[MACE-MPA-0 (machine-learned potential)] CaCdO2 (space group P4/mmm): mixing energy relative to CaO and CdO in the Fm-3m structure = -18.01 meV atom⁻¹
[MACE-MPA-0 (machine-learned potential)] CaCd3O4 (space group Pm-3m): mixing energy relative to CaO and CdO in the Fm-3m structure = -10.9 meV atom⁻¹
[LDA] Ca3CdO4 (space group Pm-3m) (remark: doubtful: it includes the strain energy of another functional's geometry): mixing energy relative to CaO and CdO in the Fm-3m structure = -13.2 meV atom⁻¹